First-principles data

the gas-phase dissociative ionization e⁻ + RuCpH(CO) → RuCp(CO) + H⁺ + 2 e⁻ by PBE0-D3(BJ)//ωB97X-D3(BJ) (remark: not checked against measurements) => reaction threshold energy from thermochemistry at 0 K 16.52 eV
β-Si3N4(0001) with NH2 and NH coverages of 6.0 and 6.0 nm⁻², etch step (*N)2(*NH)GeF + H2O(g) → (*N)2GeF(OH)···*NH2 (H2O adding across the Ge-N back bond (to *NH); Ge in place of the reacting Si atom), 1.50 nm² cell by r2SCAN+rVV10 => Ge-O distance at the transition state (a bond that the reaction forms) 2.04 Å, N-H distance at the transition state (a bond that the reaction forms) 1.31 Å, scissile O–H bond length in the transition structure 1.17 Å, TS imaginary frequency (lower bound) 979 cm^-1